Simulation summary

PBE gives orthorhombic Cu₂O₃Sr in Cmmm (under biaxial strain of -3.6% in the (010) plane) a density of states within about 0.2 eV of the Fermi level of 0.331 states/eV per atom.
LDA gives monoclinic Co₂NiPtSi₄ in Pm a density of states within about 0.2 eV of the Fermi level of 0.253 states/eV per atom.